Computed values

[PBEsol] Si(100)-(2×1):H with one H bonded to each Si of every dimer, band of the C-H stretch of CH2 bonded to two C (mixed with the antisymmetric C-H stretch of CH2 bonded to C and Si; one mode per cell) at the reacting site after the step Si-H* + Si(nPr)Cl3 → Si-Si(nPr)Cl2* + HCl, 1.2 nm² cell (remark: the product may have lower forms): harmonic wavenumber = 2962 1/cm
[rev-vdW-DF2] β-Si3N4(0001) with NH2 and NH coverages of 6.0 and 6.0 nm⁻², band of the scissor of NH2 bonded to Si (2 modes per cell) at the reacting site before the step N-H* + SiMe3Cl → N-SiMe3* + HCl, 1.5 nm² cell (remark: such values missed their lab check in r2SCAN+rVV10): intensity-weighted ⟨ν̃_harm⟩ = 1479 1/cm
[HSE06 at r2SCAN's lattice] 4H-carborundum, nitrogen-nitrogen pair (NC–NC), 4H polytype, charge 0, Cs symmetry, local vibrational mode: the highest of 2, in a phonon gap (remark: its lab check passed, but had no case like this): harmonic wavenumber = 708 1/cm
[PBEsol] Ge(100)-(2×1), with one H on each dimer atom, band of the symmetric C-H stretch of CH2 bonded to C and N (2 modes per cell) at the reacting site after the step Ge-H* + Hf(NEtMe)4 → Ge-Hf(NEtMe)3* + HNEtMe, 1.3 nm² cell (remark: the product may have lower forms): intensity-weighted ⟨ν̃_harm⟩ = 2857 1/cm
[rev-vdW-DF2] hydroxylated α-Al2O3(0001), with 15.3 bridging OH per nm², band of the bend of OH bonded to two Al (mixed with the bend of OH bonded to two Al and Hf; the 3rd highest in wavenumber of 4 such; 5 modes per cell) at the reacting site after the step O-H* + O-HfCl3* → (O)2HfCl2* + HCl (earlier: HfCl4 binds at O-H and loses Cl as HCl), 1.4 nm² cell (remark: such values missed their lab check in r2SCAN+rVV10; the product may have lower forms; less sure, as it couples to atoms that were held): intensity-weighted ⟨ν̃_harm⟩ = 812 1/cm
[ωB97X-D3(BJ)] gaseous MgFCl⁻, doublet, anion of: chlorofluoromagnesium: harmonic vibrational wavenumber (mode 1 of 3, in increasing order) = 148 1/cm, harmonic vibrational wavenumber (mode 2 of 3, in increasing order) = 350 1/cm, harmonic vibrational wavenumber (mode 3 of 3, in increasing order) = 610 1/cm
[rev-vdW-DF2] hydroxyl-terminated monoclinic HfO2(-111) with 2.3 terminal and 2.3 bridged OH per nm², band of the bend of OH bonded to Hf (one mode per cell) at the reacting site before the step O-H* + MoO2Cl2 → O-MoO2Cl* + HCl, 1.3 nm² cell (remark: such values missed their lab check in r2SCAN+rVV10): harmonic wavenumber = 682 1/cm
[rev-vdW-DF2] Si0.5Ge0.5(100)-(2×1), with one H on each dimer atom, band of the bend of GeH bonded to Ge and two Si (2 modes per cell) at the reacting site before the step Si-H* + HfCl4 → Si-HfCl3* + HCl, 1.2 nm² cell (remark: one random arrangement of the alloy): intensity-weighted ⟨ν̃_harm⟩ = 533 1/cm
[ωB97X-D3(BJ)] gaseous IF2, name: iodine difluoride: harmonic vibrational wavenumber (mode 1 of 3, in increasing order) = 110 1/cm, harmonic vibrational wavenumber (mode 2 of 3, in increasing order) = 558 1/cm, harmonic vibrational wavenumber (mode 3 of 3, in increasing order) = 567 1/cm
[r2SCAN+rVV10] α-cristobalite SiO2(101) slab bearing 4.9 single silanols (≡Si-OH) per square nanometer of surface, band of the rock of CH3 bonded to N (the 3rd highest in wavenumber of 5 such; 2 modes per cell) at the reacting site after the step O-H* + SiMe2(NMe2)2 → O-SiMe(NMe2)2* + CH4, 1.6 nm² cell (remark: such values missed their lab check in r2SCAN+rVV10; the product may have lower forms): intensity-weighted ⟨ν̃_harm⟩ = 1174 1/cm, harmonic wavenumber with deuterium substituted for hydrogen = 941 1/cm
[r2SCAN+rVV10] adsorbate-free Ru(0001), band of the antisymmetric B-Cl stretch of Cl bonded to B and Ru (mixed with the Ru-B stretch of B bonded to two Cl and three Ru; one mode per cell) at the reacting site after the step BCl3 → BCl2* + Cl*, 1.0 nm² cell (remark: such values missed their lab check in r2SCAN+rVV10; the product may have lower forms): harmonic wavenumber = 591 1/cm
[ωB97X-D3(BJ)] gaseous SiHClI⁺, singlet, cation of: chloroiodosilyl radical: harmonic vibrational wavenumber (mode 1 of 6, in increasing order) = 153 1/cm, harmonic vibrational wavenumber (mode 2 of 6, in increasing order) = 435 1/cm, harmonic vibrational wavenumber (mode 3 of 6, in increasing order) = 504 1/cm, harmonic vibrational wavenumber (mode 4 of 6, in increasing order) = 689 1/cm, harmonic vibrational wavenumber (mode 5 of 6, in increasing order) = 804 1/cm, harmonic vibrational wavenumber (mode 6 of 6, in increasing order) = 2347 1/cm
[r2SCAN] hexagonal gallium mononitride, hydrogen-aluminum pair (H_i–Al_Ga), charge +1, Cs symmetry, local vibrational mode: the 2nd highest of 6 (remark: may lie within the host's longitudinal optical band): harmonic wavenumber = 758 1/cm, harmonic frequency with the defect's H replaced by D = 754 1/cm, harmonic wavenumber ω for ¹⁵N labelling of a single ¹⁴N site in the vicinity of the defect = 753 1/cm
[PBEsol at r2SCAN's lattice] bixbyite diindium trioxide (Ia-3), oxygen-hafnium pair (O_i–Hf_In), charge +1, C1 symmetry, local vibrational mode: the highest of 2, mainly a stretch of O-O (remark: its lab check passed, but had no case like this): harmonic wavenumber = 907 1/cm